Simulation summary

crystal; space group; case; theory; ⟨ε⊥⟩ [%]
ordered W0.5Mo0.5Se1.25Te0.75; P3m1; [11-20] axis strained uniaxially by -1%; rev-vdW-DF2; 0.185
CuFe5Se6; P-3m1; [11-20] axis strained uniaxially by -1%; PBEsol; 0.337
Mg2ZnO3; P-3m1; +3% uniaxial strain along [0001]; PBE; -0.539
CsCeO2; P4/mmm; +1% uniaxial strain along [001]; LDA; -0.098
PbSiGe2; P-4m2; [110] axis strained uniaxially by +1%; PBEsol; -0.320
ordered Sc0.8Al0.2N; R-3m; [11-20] axis strained uniaxially by -0.5%; PBE; 0.106
ordered MgS0.5Se0.5; P-4m2; [110] axis strained uniaxially by -1%; PBEsol; 0.423
W5Mo2N7; P-6m2; [0001] axis strained uniaxially by +2%; r²SCAN; -0.564
InGaAlP3; P3m1; [1-100] axis strained uniaxially by -2.25%; PBE; 0.565
Li2Sb2O3Te3; R3; -1% uniaxial strain along [0001]; PBEsol; 0.234
corundum-type Ti2O3; -; [0001] axis strained uniaxially by +1%; PBEsol; -0.321
InGaAlAs3; P3m1; -0.75% uniaxial strain along [11-20]; PBE; 0.202
Ga4Al2P3Sb3; P-4m2; +1.2% uniaxial strain along [110]; PBE; -0.356
ordered Mg0.4Cd0.4Hg0.2S; R3m; [0001] axis strained uniaxially by -0.75%; PBEsol; 0.246
Ta2NbCo9; P4/mmm; [110] axis strained uniaxially by -0.75%; PBE; 0.188
ordered Ge0.9Si0.1; R3m; [11-20] axis strained uniaxially by +1%; LDA; -0.200
α-NaS; P-62m; [1-100] axis strained uniaxially by -2%; PBE; 0.494
ordered MoS1.5Se0.5; P3m1; [1-100] axis strained uniaxially by -3%; PBE+D3(BJ); 0.568
Ta2VN3; P-6; [1-100] axis strained uniaxially by +0.8%; PBEsol; -0.210
V3Co2NiSi3; P3m1; +1.6% uniaxial strain along [1-100]; PBE; -0.428
CuInSn2P4; I-4; +1.2% uniaxial strain along [001]; PBEsol; -0.423
rhombohedral AgBiSe2; R-3m; +1.2% uniaxial strain along [11-20]; PBEsol; -0.459
chalcopyrite ZnSnSb2; -; [001] axis strained uniaxially by +0.8%; PBEsol; -0.270
NaSnN; P63mc; [0001] axis strained uniaxially by -2%; PBEsol; 0.184